Q: What does DFT (r2SCAN) give for the (1 1 1) surface plane of Ge5S6 (F-43m, no. 216) (remark: may be polar)?
A: The surface energy per unit area is 0.5 J/m².